Computed values

Q: What does ωB97M(2)//PBE0-D3(BJ) give for the gas-phase reaction NbCl4I → NbCl4 + I (remark: not checked against measurements)?
A: The enthalpy of bond dissociation at 298 K is 147.2 kJ/mol.

Task: estimate the ωB97M-V//PBE0-D3(BJ) result for the gas-phase reaction SbMe2(SMe) → SbMe2 + SMe (remark: not checked against measurements).
Answer: enthalpy of bond dissociation at 298 K 245.2 kJ/mol, ΔG<sub>rxn</sub> at 298 K and 1 bar 200 kJ/mol, ΔG<sub>rxn</sub> at 500 K and 1 bar 168 kJ/mol and ΔG<sub>rxn</sub> at 700 K and 1 bar 136 kJ/mol

Q: What does r2SCAN-D4//PBE0-D3(BJ) give for the gas-phase reaction P(tBu)Cl2 → PCl2 + tBu?
A: The enthalpy of bond dissociation at 298 K is 235.7 kJ/mol.

Q: What does r2SCAN-D4//PBE0-D3(BJ) give for the gas-phase reaction Ni(OAc)2 → Ni(OAc) + OAc (remark: not checked against measurements; a ground state's spin is unsure)?
A: The enthalpy of bond dissociation at 298 K is 405.8 kJ/mol.